Simulation summary

Crystal	System	Theory	Result
CH3 on O/Ru(0001) at an O precoverage of 5.9 atoms/nm²	1.02 nm² surface supercell	rev-vdW-DF2	d_min(C–Ru), adsorbate C to surface Ru 2.22 Å; largest C-H bond length inside the adsorbate 1.14 Å
CN/RuAl(110) with mixed Al/Ru termination	-	rev-vdW-DF2	d_min(C–Ru), adsorbate C to surface Ru 1.92 Å; d_min(C–Al), adsorbate C to surface Al 2.22 Å; d_min(N–Ru), adsorbate N to surface Ru 2.08 Å; d_min(N–Al), adsorbate N to surface Al 2.29 Å; intramolecular C–N bond length of the adsorbed species 1.24 Å